{"compound": "bare W(110) surface versus an amorphous Si3N4 surface with 4.3 NH2 per nm² and 4.3 NH per nm²", "system": "initial uptake of MoCl5 after the inhibitor iodoethane (100 Pa; a full layer wherever it stays), P_prec = 10 Pa", "method": "transition-state theory on optB88-vdW//r²SCAN+rVV10 (no better than guessing on published processes)", "remark": "r2SCAN+rVV10 missed its lab check on sticking probabilities; first steps on ideal surfaces, not a film's selectivity; one patch of a glass that a learned potential made; the slab has a lower form; this approach missed its lab check on selectivity; uptake on Si3N4 may be too high; uptake on W(110) is rough", "log10 of the uptake rate on W(110) over that on Si3N4 (250 °C)": -0.1}